| compound | case | functional | remark | result |
|---|---|---|---|---|
| an interstitial O2 molecule in amorphous In-Ga-Zn oxide (In:Ga:Zn = 5:1:6) | at a site beside a void where it rests at charge 0 as a triplet O2 molecule, with O bonded to no metal, and O bonded to Zn at 2.32 Å | HSE06 | a learned potential made the glass; not checked against measurements, and a related check on crystals missed; one site in one model; includes a lasting rearrangement of the glass | (-/2-) charge transition level below the CBM 0.39 eV |
| interstitial H in amorphous In-Ga-Mg oxide (In:Ga:Mg = 1:1:1) | mean over samples | HSE06 (relaxed in HSE06) | a learned potential made the glass; not checked against measurements; the RPA puts such levels lower in energy | (+1/-1) transition level below the conduction band minimum (most stable site for each charge state, hydride only for charge -1) -0.56 eV; +1/-1 transition level depth below the conduction band edge, from the global-minimum site of each charge state -0.14 eV |
| single H trapped in an O vacancy in amorphous In2O3 (150-atom models) | mean of the values at the individual sites | r²SCAN | a learned potential made the glass; not checked against measurements; the RPA puts such levels lower in energy; leaves out sites that trap nothing, so probably too deep for the whole film; some of its traps are shallow in r2SCAN, and may ionise in a larger cell | (+/-) charge transition level below the CBM -1.49 eV; energy separation EC − ET for the +1/-1 transition, each charge state having made any downhill hop -1.64 eV |
| interstitial O in amorphous Ga-Zn oxide (Ga:Zn = 2:1) | at a site where it rests at charge 0 as a peroxide ion, with O bonded to Ga at 1.95 Å, Zn at 2.03 Å, Ga at 2.03 Å, and O bonded to Ga at 1.99 Å, Zn at 2.22 Å | HSE06 (relaxed in HSE06) | a learned potential made the glass; not checked against measurements, and a related check on crystals missed; one site in one model; a lower form of another sort isn't counted | (0/-) charge transition level below the CBM 1.17 eV; (0/-) charge transition level above the VBM 2.06 eV |